Computed values

## rock-salt InP (space group Fm-3m), (001) surface, 16.4 Å film
RPBE results
electronic density of states near the Fermi level (within about 0.2 eV): 0.564 states/eV per atom

## WMoSi4 (space group C2/m), (100) surface, 3.9 Å film
GGA-PBEsol results
electronic density of states near the Fermi level (within about 0.2 eV): 1.178 states/eV per atom